Computed values

Task: estimate the GAM result for the silver sodium manganese telluride AgNaMnTe2 in F222.
Answer: magnetic moment 0.00 μB/atom

Q: What does HSE06+D3(BJ) give for the hafnium selenide HfSe3 in P21/m (-3% (001) biaxial strain) (remark: doubtful)?
A: The theoretical energy gap is 0.42 eV.
Experimentally, unstrained HfSe3 (ZrSe3 type, P21/m) has an optical gap of 1.02 eV (diffuse reflectance spectroscopy).

Q: What does DFT-HSE06 give for Mg4IrAuIn2 in P-6m2 (remark: without LO-TO splitting)?
A: The highest-frequency Γ mode without LO–TO splitting is 300 cm⁻¹.

Q: What does PBEsol+DMFT give for the hafnium niobium oxide HfNbO4 in C2/m (lattice fixed to that of HfVO4)?
A: The maximum long-time d-shell magnetic moment in the paramagnetic phase is 0.074 μB, the largest unscreened (instantaneous) d-shell local moment is 1.433 μB and the quasiparticle mass enhancement is 1.109.